DFT results

When a Si atom (bonded to 2 O at 1.65 to 1.66 Å, 1 C at 2.07 Å and 1 Si at 2.46 Å; 1.4 Å from the defect's centre; 1.5 Å into the amorphous SiO2 from the interface at the C face (000-1) of 4H-SiC) at an O vacancy (charge 0; 2.3 Å into the amorphous SiO2 from the interface at the C face (000-1) of 4H-SiC) in a stack of nitrided 4H-SiC/SiO2 stack with (0001) and (000-1) interfaces is calculated with PBEsol ΔSCF on HSE06 geometries (remark: atoms' shifts narrowly missed their lab check; one small model of the interface; the frozen core made Si's shifts 12% too large in test molecules), the core-level Si 2p binding-energy shift (relative to the same atom without the defect) is -0.45 eV, the initial-state part of the Si 2p shift (relative to the same atom without the defect) is -0.01 eV and the final-state (screening) part of the Si 2p shift (relative to the same atom without the defect) is -0.44 eV.
We ran HSE06 ΔSCF on a Si atom (bonded to 4 O at 1.59 to 1.81 Å; 3.5 Å from the defect's centre; 1.8 Å into the amorphous SiO2 from the interface) at an O vacancy with added 2 H (charge +4; 0.5 Å into the amorphous SiO2 from the interface) in a stack of monoclinic HfO2(001) slab supported on non-crystalline SiO2 (remark: atoms' shifts narrowly missed their lab check; one small model of the interface; atoms move off their sites; the passivant doesn't stay bonded at the defect; the frozen core made Si's shifts 12% too large in test molecules) and found that its core-level Si 2p binding-energy shift (relative to the same atom without the defect) is 1.85 eV.
When a Si atom (bonded to 1 H at 1.49 Å and 3 Si at 2.29 to 2.34 Å; bonded to the added H; 0.9 Å into the Si from the interface) at interstitial H (charge -1; 1.0 Å into the Si from the interface) in a stack of Si4O5N2 on Si(001) is calculated with PBEsol ΔSCF on HSE06 geometries (remark: atoms' shifts narrowly missed their lab check; one small model of the interface; a bond of the stack has broken; the frozen core made Si's shifts 12% too large in test molecules), the core-level Si 2p binding-energy shift (relative to the mean line inside the Si without the defect) is -0.59 eV, the initial-state part of the Si 2p shift (relative to the mean line inside the Si without the defect) is -0.86 eV and the final-state (screening) part of the Si 2p shift (relative to the mean line inside the Si without the defect) is 0.27 eV.
We ran PBEsol ΔSCF on HSE06 geometries on a Si atom (bonded to 1 H at 1.50 Å and 4 O at 1.65 to 1.78 Å; bonded to the added H; 5.1 Å into the amorphous SiO2 from the other interface) at interstitial H (charge -1; 6.0 Å into the amorphous SiO2 from the interface) in a stack of SiO2 on (111) silicon (remark: atoms' shifts narrowly missed their lab check; one small model of the interface; the frozen core made Si's shifts 12% too large in test molecules; includes this model's interface dipole) and found that its core-level Si 2p binding-energy shift (relative to the mean line inside the Si without the defect) is 1.63 eV, its initial-state part of the Si 2p shift (relative to the mean line inside the Si without the defect) is -0.39 eV and its final-state (screening) part of the Si 2p shift (relative to the mean line inside the Si without the defect) is 2.02 eV.
When a Si atom (bonded to 1 O at 1.66 Å, 2 Ge at 2.35 to 2.36 Å and 1 Si at 2.42 Å; bonded to the added O; 0.7 Å into the Si0.75Ge0.25 from the Si0.75Ge0.25/SiO2 interface at the channel's lower face) at a Si dangling bond (backed by two Ge and one Si) with added OH (charge 0; 0.3 Å into the amorphous SiO2 from the Si0.75Ge0.25/SiO2 interface at the channel's lower face) in a stack of Si0.75Ge0.25(001) channel strained to Si with HfO2/SiO2 as gate dielectric is calculated with r2SCAN ΔSCF on HSE06 geometries (remark: atoms' shifts narrowly missed their lab check; one small model of the interface; the alloy is an ordered stand-in; the frozen core made Si's shifts 12% too large in test molecules), the core-level Si 2p binding-energy shift (relative to the mean line inside the Si0.75Ge0.25 without the defect) is 0.81 eV.